First-principles data

[r²SCAN] SrPuO4 (strontium plutonium oxide) (space group #166), Nb replacing Pu, substitution level 1/4 (remark: doubtful): density of electronic states g(E) within roughly 0.4 eV on either side of the Fermi level = 0.029 states/eV per atom, spin polarisation near the Fermi level = 92.48 %
[r2SCAN+rVV10] Al2 B5 N7 (space group #8), Sn replacing Al, substitution level 1/6 (remark: doubtful: the cells may differ in a second way, such as a distortion that only some of them made, so their differences needn't come from the stated change): theoretical width of the largest electronic gap close to EF = 1.667 eV, theoretical electronic gap between occupied and empty levels = 0.000 eV
[PET-OMAD-S (machine-learned potential)] intermetallic SrPdSn3 (space group #107), neutral antisite Sn on the Pd sublattice, 25-atom supercell, referenced to the pure elements: E_form = 2.25 eV
[PBEsol] TaWGe (tantalum tungsten germanide) (space group #157), Mo replacing Ta, substitution level 1/9: density of electronic states g(E) within roughly 0.4 eV on either side of the Fermi level = 0.391 states/eV per atom